| Formula | Theory | Energy from the start [eV] |
|---|---|---|
| Si: the Si(001) surface with 3 N and 2 H added, structure 74734b | PBEsol | -0.42 |
| HfO2: polar orthorhombic HfO2 with 1 N added and 3 O removed, in charge state −1, structure 4487e0 | PBEsol | -0.03 |
| GaN + 1 C − 2 N (charge −1, config. 07747e) | PBEsol | -4.40 |
| Ru: the Ru(0001) surface with 1 O, 2 Ru and 1 H added, structure 55451d | PBEsol | -0.49 |